An O atom (bonded to 3 In and 1 Ga at 1.89 to 2.38 Å) in amorphous InGaZnO4 (cooled at 270 K/ps) (defect-free, quenched sample 6) was studied in DFT-r2SCAN (remark: such values missed their lab check; a learned potential made the glass), where its C_Q(¹⁷O) equals -2.46 MHz and its electric-field-gradient (EFG) asymmetry η equals 0.69.